Compound & Symmetry & Theory & Remark & In4P3As–Al4P3As mixing energy (Amm2 endmembers as reference) [meV per atom] \\
\hline
Al2In2P3As & Amm2 & B3LYP & doubtful: it includes the strain energy of another functional's geometry & 14.26 \\